DFT results

ScGaAl₈N₁₀ in Cm by LAK (remark: doubtful: it includes the strain energy of another functional's geometry) => formation energy referenced to the Imm2 phases of GaAl₄N₅ and ScAl₄N₅ 3.472 meV/atom